Simulation summary

Within r2SCAN, LiAuI6 (P-1, triclinic) is found to have a band gap E_g neglecting spin-orbit coupling (r2SCAN) of 0.98 eV. Within r2SCAN, Cs3Mg2CdCl9 (P-3m1) is found to have a band gap E_g neglecting spin-orbit coupling (r2SCAN) of 3.93 eV. Within r2SCAN, BaSrAuBi (F-43m, cubic) is found to have a band gap E_g neglecting spin-orbit coupling (r2SCAN) of 0.69 eV. K2GeP2 (Ibam, orthorhombic) was studied in r2SCAN, where its band gap E_g neglecting spin-orbit coupling (r2SCAN) equals 1.38 eV. Within r2SCAN, orthorhombic yttrium(III) fluoride (Pnma, orthorhombic) is found to have a band gap E_g neglecting spin-orbit coupling (r2SCAN) of 8.67 eV. CaTiGeO5 (C2/c, monoclinic) was studied in r2SCAN, where its band gap E_g neglecting spin-orbit coupling (r2SCAN) equals 3.27 eV. Ta9O21(AsO4) (I-4) was studied in r2SCAN, where its band gap E_g neglecting spin-orbit coupling (r2SCAN) equals 3.32 eV. Measurements on GeSe2 (amorphous) find an optical gap of 2.24 eV (298 K, approximate). cristobalite-like germanium(IV) selenide (I-42d, tetragonal) was studied in r2SCAN, where its band gap E_g neglecting spin-orbit coupling (r2SCAN) equals 1.82 eV. Within r2SCAN, Na8As2Se (C2/m, monoclinic) is found to have a band gap E_g neglecting spin-orbit coupling (r2SCAN) of 0.71 eV. Ba2Sb2S5 (Ima2, orthorhombic) was studied in r2SCAN, where its band gap E_g neglecting spin-orbit coupling (r2SCAN) equals 1.15 eV. Within r2SCAN, Tl2HgF8 (C2/m, monoclinic) is found to have a band gap E_g neglecting spin-orbit coupling (r2SCAN) of 1.49 eV. SrInAlS4 (Cmcm, orthorhombic) was studied in r2SCAN, where its band gap E_g neglecting spin-orbit coupling (r2SCAN) equals 1.97 eV. Rb4HgP2S8 (P-1, triclinic) was studied in r2SCAN, where its band gap E_g neglecting spin-orbit coupling (r2SCAN) equals 2.51 eV. CdHClF2 (P21/m, monoclinic) was studied in r2SCAN, where its band gap E_g neglecting spin-orbit coupling (r2SCAN) equals 3.24 eV. CsK2AgO (P4/mmm, tetragonal) was studied in r2SCAN, where its band gap E_g neglecting spin-orbit coupling (r2SCAN) equals 0.16 eV. Within r2SCAN, Tl3Y2SbSe6 (C2/m, monoclinic) is found to have a band gap E_g neglecting spin-orbit coupling (r2SCAN) of 0.85 eV.